Calculated properties

Mn3Fe2RuAs3 (space group Amm2)
functional: PBE
density: 8.110 g/cm³
mean distance to the nearest neighbour: 2.441 Å
lattice constant a: 3.462 Å
lattice constant b: 11.01 Å
lattice constant c: 6.469 Å
mean distance from Fe to its 4 nearest neighbours: 2.393 Å

Sn5PbCd2Se2Te6 (space group Fmmm)
functional: PBEsol
density: 6.995 g/cm³
mean distance to the nearest neighbour: 3.014 Å
lattice constant a: 8.702 Å
lattice constant b: 12.33 Å
lattice constant c: 17.25 Å
mean distance from Pb to its 6 nearest neighbours: 3.154 Å

Mo2Si3C5 (space group Imm2)
functional: r2SCAN
density: 4.866 g/cm³
mean distance to the nearest neighbour: 1.920 Å
lattice constant a: 3.174 Å
lattice constant b: 15.27 Å
lattice constant c: 4.733 Å
mean distance from Mo to its 4 nearest neighbours: 2.060 Å

Rb2CdHgF6 (space group Fm-3m)
functional: PBE
density: 5.220 g/cm³
mean distance to the nearest neighbour: 2.448 Å
lattice constant a: 9.129 Å
mean distance from Cd to its 6 nearest neighbours: 2.244 Å
mean distance from Hg to its 6 nearest neighbours: 2.321 Å

VNbO5 (space group P1)
functional: PBE
density: 3.926 g/cm³
mean distance to the nearest neighbour: 1.770 Å
mean distance from V to its 6 nearest neighbours: 1.971 Å

Mn3FeRu2As3 (space group Amm2)
functional: PBE
density: 8.370 g/cm³
mean distance to the nearest neighbour: 2.478 Å
lattice constant a: 3.553 Å
lattice constant b: 11.27 Å
lattice constant c: 6.415 Å
mean distance from Fe to its 4 nearest neighbours: 2.409 Å

Zn3CdP8 (space group C222)
functional: PBEsol
density: 4.072 g/cm³
mean distance to the nearest neighbour: 2.284 Å
lattice constant a: 10.22 Å
lattice constant b: 10.53 Å
lattice constant c: 4.217 Å
mean distance from Cd to its 4 nearest neighbours: 2.586 Å

BaSrZnTeO6 (space group F-43m)
functional: PBEsol
density: 6.602 g/cm³
mean distance to the nearest neighbour: 2.127 Å
lattice constant a: 8.026 Å
mean distance from Ba to its 12 nearest neighbours: 2.839 Å
mean distance from Sr to its 12 nearest neighbours: 2.839 Å